Formula & Space group & Case & Functional & Remark & Result \\
\hline
Ru(EtCp)2 adsorbed on Ru(10-15) precovered with 1.2 (EtCp) per nm² & - & 1.69 nm² surface supercell & optB88-vdW//rev-vdW-DF2 & the same calculation in rev-vdW-DF2 missed its lab check on clean surfaces; an adsorbate's ring lies on the surface, and has nearly left its metal; an adsorbed state may be short-lived & adsorption energy (negative if bound) -2.59 eV; change in adsorption energy from the clean surface (positive if weaker) 0.27 eV \\
cleavage of the Si–N bond in the silicon nitride model cluster Si(OH)F$_{2}$-NHSiH$_{3}$ by aqueous HF$_{2}$⁻ in the presence of NH$_{4}$⁺ & - & associative route in 1 M pre-associated etchant with 3 extra explicit solvent waters & LC-ωPBE-D3(BJ)/SMD//B3LYP-D4 & this method missed its lab check & Gibbs energy of the reactant complex relative to the separated reactants (25 °C) 13.6 kJ/mol; Gibbs energy of the first transition state relative to the separated reactants (Si-F forms, 25 °C) 33.9 kJ/mol; Gibbs energy of the first intermediate relative to the separated reactants (adduct, 25 °C) 6.6 kJ/mol; Gibbs energy of the second transition state relative to the separated reactants (2 H transfers, 25 °C) 16.1 kJ/mol; Gibbs energy of the second intermediate relative to the separated reactants (adduct, 25 °C) -5.6 kJ/mol; Gibbs energy of the third transition state relative to the separated reactants (Si-O forms, 25 °C) 20.5 kJ/mol \\
freestanding (101)-oriented tetragonal Hf$_{0.5}$Zr$_{0.5}$O$_{2}$ (P42/nmc) thin film with a thickness of 6 cation layers & - & indexed on a 3.6 × 3.6 × 5.2 Å cell, Hf and Zr in alternate planes, bare, doped with 1 Y for Hf and 1 interstitial H per 45 Å² cell, dopants in the middle layers & r2SCAN+rVV10 & not checked against measurements; the doped film is only metastable & mean change on doping in the bond vectors of cation layer 1 (counted from the surface, mean of both faces) 0.12 Å; mean change on doping in the bond vectors of cation layer 2 (counted from the surface, mean of both faces) 0.11 Å; mean change on doping in the bond vectors of cation layer 3 (counted from the surface, mean of both faces) 0.22 Å \\
amorphous InGaZnO4 & - & Zn atom (bonded to 3 O and 1 H; to 4 O without the defect; 1.80 Å from the defect) at an O vacancy holding one H (charge -1; as H on metal; the missing O was bonded to 1 Ga and 3 Zn; nearest metals Zn at 1.6 Å, Zn at 1.8 Å, Ga at 1.9 Å, Zn at 2.0 Å and In at 3.4 Å) & HSE06 on r2SCAN geometries & such values missed their lab check; a learned potential made the glass; metals trap two of the electrons, and in HSE06 such forms are almost never as stable as charge +1; the sign means little, as η is near 1 & quadrupole coupling C_Q of ⁶⁷Zn -20.9 MHz \\
amorphous SiO$_{2}$ surface at a coverage of 4.1 F atoms per nm² & - & C atom (bonded to 3 H and O; one of 4 alike) of intact adsorbed Hf(OMe)4, adsorption density 0.69 nm⁻² & r2SCAN ΔSCF on r2SCAN+rVV10 geometries & its lab check passed, but had no case like this; one small patch, and a learned potential made the glass; the surface is metastable, as it has a lower form; at best metastable, as a reacted form is lower & core-level C 1s binding energy (from the vacuum level of the adsorbate-free surface, calibrated to one measured line) 292.36 eV \\
Ni substituting for Sc at the Σ3 (112)[1-10] symmetric tilt grain boundary in L12 Al3Sc & - & 0.61 solute atoms per nm² & DFT (PBEsol) & not checked against measurements & segregation energy from the same sort of site in bulk Al3Sc (negative if bound) (most stable site) -1.06 eV \\
Os & P63/mmc & in tension along [10-10], other stresses relaxed & r2SCAN meta-GGA & past the first instability in r2SCAN & volume change (at 15% tensile strain) 8.6 %; volume change (at 17.5% tensile strain) 9.8 %; volume change (at 20% tensile strain) 10.9 % \\
Si & Fd$\bar{3}$m & interstitial V at the perfect 60° dislocation, Burgers vector 1/2⟨110⟩, line along ⟨110⟩, glide plane (111), core structure: glide set, with a 5/7 ring and its core atoms paired along the line, one defect per 15.4 Å of line & dielectric-dependent r2SCAN hybrid on r2SCAN geometries & the same calculation in r2SCAN missed its lab check & binding energy to the dislocation (positive if they attract, charge +1) 0.37 eV \\
gas-phase ion-pair formation e⁻ + Te(NMe2)2 → Te(NMe2)⁻ + NMe2⁺ (rearranged) + e⁻ & - & - & PBE0-D3(BJ)//ωB97X-D3(BJ) & not checked against measurements & thermochemical threshold energy at 0 K 6.00 eV \\
gas-phase addition Mo((CH3)3CN)2Cl2 + NH3 → Mo((CH3)3CNH)((CH3)3CN)(NH2)Cl2 & - & - & ωB97X-D3(BJ) & - & activation entropy at 298 K and 1 bar (from separated reactants, singlet path) -166.2 J/(mol K); zero-point contribution to the activation enthalpy (from separated reactants, singlet path) -0.7 kJ/mol \\
adsorbate-free Pd(111) & - & C atom (in C6H18N3Si; bonded to 3 H and N; 4.7 Å above the adsorbate-free surface's top heavy atom; one of 5 alike) of reacted SiH(NMe2)3 (split into C6H18N3Si (on Pd) and H (on Pd)), adsorption density 0.95 nm⁻² & r2SCAN ΔSCF on r2SCAN+rVV10 geometries & not checked against measurements; other products may be lower & initial-state part of the C 1s shift (relative to C bonded to 3 H and N in gaseous SiH(NMe2)3, after adding the adsorbate-free surface's work function) 1.81 eV \\
amorphous In-Zn-O with In:Zn = 5:1 & - & O atom (bonded to 3 In and 1 Zn; 2.79 Å from the defect) at an O vacancy holding two H (charge 0; as two H on metals; the missing O was bonded to 3 In; nearest metals In at 2.0 Å, In at 2.1 Å, In at 2.2 Å, In at 3.3 Å and Zn at 3.3 Å) & HSE06 on r2SCAN geometries & such values missed their lab check; a learned potential made the glass & quadrupole coupling C_Q of ¹⁷O 3.02 MHz \\
WF6 adsorbed on amorphous Si3N4 with 4.3 F and 4.3 NH per nm² & - & coverage 0.86 per nm², intact & r2SCAN+rVV10 & one small patch, and a learned potential made the glass; the surface is metastable, as it has a lower form; at best metastable, as a reacted form is lower in r2SCAN+rVV10 & shortest bond from adsorbate W to surface N 2.28 Å; shortest hydrogen bond (N-H···F, from the surface's H to the acceptor) 2.19 Å; largest change in W-F bond length on adsorption 0.064 Å \\
Al(C$_{2}$H$_{5}$)$_{3}$ adsorbed on Al-terminated Al$_{3}$Ta(110) precovered with 5.0 I per nm² & - & 1.4 nm² surface supercell & optB88-vdW//rev-vdW-DF2 & the same calculation in rev-vdW-DF2 missed its lab check on clean surfaces; an adsorbed state may be short-lived & adsorption energy (negative if bound) -0.83 eV \\
amorphous Hf$_{41}$Si$_{11}$N$_{48}$ with one added Hf atom & - & starting positions at the largest voids, after relaxation, mean over sites & r2SCAN meta-GGA & this method missed its lab check; a learned potential made the glass; some hops don't start from their lowest state; single hops understate the barrier to diffusion & barrier of the easiest single hop 1.21 eV; solution energy at the easiest hop's saddle (against bulk Hf) 1.42 eV \\
cubic ZnS (F-43m) containing 4.0×10²⁰ cm⁻³ substitutional Br on S sites (1.56% site fraction) & - & neutral dopants in a periodic supercell, undoped r2SCAN lattice parameters, without SOC & TASK on r2SCAN geometries & not checked against measurements & number of free electrons per dopant 1 \\
BAs (F-43m) with Se on 6.25% of the As sites (2.3×10²¹ cm⁻³) & - & periodic array of neutral dopants, at the undoped r2SCAN lattice, no spin-orbit coupling & r2SCAN meta-GGA & not checked against measurements & Fermi level above the conduction band edge (undoped host with as many electrons in jellium) 0.442 eV \\
rutile SnO$_{2}$ & P4$_{2}$/mnm & aluminum–aluminum complex (Al$_{Sn}$–Al$_{Sn}$), charge 0, spin 1, about C1 symmetry, nucleus: O with 2 Al at 2.12 to 2.17 Å and 1 Sn at 2.21 Å, with the most spin & r2SCAN on HSE06 geometries & - & quadrupole coupling eQVzz/h of ¹⁷O -12.3 MHz; net spin on the atom (in its Voronoi cell) 0.842 electrons \\
adsorbed Co(CH$_{3}$N(CH$_{3}$)CH$_{2}$CHN(CH$_{3}$)CH$_{3}$)Cl$_{2}$ on the mixed Co–Si-terminated (110) facet of CoSi$_{2}$ & - & - & RPBE//rev-vdW-DF2 & the same calculation in rev-vdW-DF2 missed its lab check; some starts fell apart, so it may be short-lived & formation energy (against Co(s), CH4(g), NH3(g), HCl(g) and H2(g)) 7.04 eV \\
α-Al2O3 & R-3c & interstitial W, net spin 0 μB at charge 0 and 1 μB at charge -1 & HSE06 hybrid DFT & one charge is never the lowest (negative U) & transition level above valence band (0/-1) 7.38 eV; transition level below conduction band (0/-1) 0.73 eV \\
amorphous In-Ga-O with In:Ga = 2:1 & - & O atom (bonded to 1 In and 2 Ga; to 2 In and 2 Ga without the defect; 2.75 Å from the defect) at interstitial H (charge +1; as a hydroxyl; nearest metals In at 2.4 Å, In at 2.4 Å, In at 3.0 Å, Ga at 3.1 Å and Ga at 3.1 Å) & HSE06 on r2SCAN geometries & such values missed their lab check; a learned potential made the glass & quadrupole coupling C_Q of ¹⁷O 4.93 MHz \\
surface reaction Mo(NH)F(ads) + H(ads) → Mo(NH)(ads) + HF(ads) on Mo/N-terminated β-Mo$_{2}$N(001) & - & - & harmonic transition-state theory on rev-vdW-DF2 & this method missed its lab check on barriers & log10 of the forward rate constant in s⁻¹ (200 °C, per site at unit coverages) -15.4; log10 of the forward rate constant in s⁻¹ (300 °C, per site at unit coverages) -10.3; log10 of the forward rate constant in s⁻¹ (400 °C, per site at unit coverages) -6.7 \\
PbZrO$_{3}$ & Pbam & strontium-for-zirconium substitution, growth conditions chosen to minimise the dopant's formation energy, chemical potentials of -5.67 eV (Sr) and -9.04 eV (Zr) referenced to the elements & r2SCAN with HSE06 band edges & not checked against measurements & formation energy with Fermi level at valence band top (charge 0) 2.93 eV; formation energy with Fermi level at valence band top (charge -2) 4.54 eV; formation energy with Fermi level in mid gap 0.68 eV \\
regular O atom near the interface of SiO2 on Si0.5Ge0.5(001) strained to Si & - & 0.1 Å into the Si0.5Ge0.5 from interface 2, total charge +1, reaction: H in a bond of the channel → H on the interface's O & HSE06 + transition-state theory with a kT/h prefactor & one path at one site in one model; more than one step, with one saddle converged; not checked against measurements & log10 of the zero-point-corrected forward rate per second (at 125 °C) -5.6; log10 of the zero-point-corrected forward rate per second (at 400 °C) 2.2; log10 of the zero-point-corrected reverse rate per second (at 125 °C) -4.7; log10 of the zero-point-corrected reverse rate per second (at 400 °C) 2.7 \\
amorphous In-Zn oxide (In:Zn = 1:2) & - & O atom (bonded to 4 In at 2.16 to 2.21 Å), defect-free, quenched sample 3 & r2SCAN meta-GGA & such values missed their lab check; a learned potential made the glass; the sign means little, as η is near 1 & quadrupole coupling C_Q of ¹⁷O 1.15 MHz; field-gradient asymmetry η 0.96 \\
Mo & Im$\bar{3}$m & cleavage through a sheet of Ge on Mo sites in the (100) plane, germanium sheet concentration 2.52/nm², equivalent to 1 in every 4 primitive planar cells, neutral supercell, split at an interlayer distance of 1.58 Å & r2SCAN meta-GGA & r2SCAN probably overstates the clean faces' magnetism & largest atomic magnetic moment (at a rigid opening of 2.2 Å) 0.58 μB; largest atomic magnetic moment (rigidly separated, far apart) 0.62 μB \\
HfO$_{2}$/SiO$_{2}$ on s-Si$_{0.5}$Ge$_{0.5}$(001) (pseudomorphic to Si) & - & Ge atom (bonded to 1 H at 1.69 Å, 2 Si at 2.37 to 2.39 Å and 1 Ge at 2.42 Å; bonded to the added H; 7.1 Å into the Si0.5Ge0.5 from the Si0.5Ge0.5/SiO2 interface at the channel's lower face) at interstitial H (charge +1; 8.1 Å into the Si0.5Ge0.5 from the Si0.5Ge0.5/SiO2 interface at the channel's lower face) in a stack & HSE06 hybrid DFT & one small model of the interface; the alloy is an ordered stand-in; includes a wider rearrangement of the stack; atoms move off their sites & intrinsic-atomic-orbital (IAO) charge of Ge (ground state) 0.16 e \\
gaseous MnCp(CO)(NH3)⁺ & - & sextet, cation of: ammine(carbonyl)(cyclopentadienyl)manganese & ωB97M-V//ωB97X-D3(BJ) & a ground state's spin is unsure & electronic energy of the quartet relative to the sextet 0.26 eV \\
amorphous Ga-Zn-O with Ga:Zn = 5:1 & - & O atom (neighbours Ga at 1.85 Å (which has 4 O), Ga at 1.92 Å (5 O), Zn at 2.02 Å (4 O)), no defects, quench #8, broadening = 1 eV, energy calibrated to expt. ZnO peak & LAK with a full core hole on r2SCAN geometries & not checked against measurements; a learned potential made the glass & peak cross-section of the O K-edge absorption (1st of 2 peaks) 1.36 Mb; peak cross-section of the O K-edge absorption (2nd of 2 peaks) 0.75 Mb \\
a single Ge adatom on bare TaC(100) & - & - & r2SCAN+rVV10 & this method missed its lab check on barriers & hopping diffusion barrier in the easiest direction 0.567 eV \\
bare (10$\bar{1}$0)-oriented AlN substrate & - & etch step (*F)(*NH)AlF2 → the surface without it + AlF3(g) (AlF3 leaving; once the site has reacted with 3 HF), 0.93 nm² supercell & HSE06-D3(BJ)//r2SCAN+rVV10 & not checked against measurements; the initial surface has a lower form & reaction energy (to the separated products) 2.90 eV \\
pair of neutral Ru and Sb atoms in vacuum & - & lowest state found, impact parameter b = 0, vs. E$_{cm}$ & scalar-relativistic CCSD(T) & not checked against measurements & distance of closest approach (at 30 eV) 1.488 Å; distance of closest approach (at 100 eV) 1.221 Å \\